Computed values

Hf$_3$CoIr$_2$Bi$_3$(130) surface (Imm2, #44), spin polarisation off by r2SCAN -> surface energy γ 1.7 J/m2
cubic germanium monotelluride(111) surface by r2SCAN+rVV10 -> surface energy γ 0.4 J/m2